{"compound": "gaseous Ge(GeH3)Cl3", "system": "name: trichloro(germyl)germane", "method": "ωB97X-D3(BJ)", "Hirshfeld charge of the germanium centre [e]": 0.32, "Hirshfeld charge on the germyl ligand [e]": 0.11, "partial charge per Cl atom (Hirshfeld) [e]": -0.14}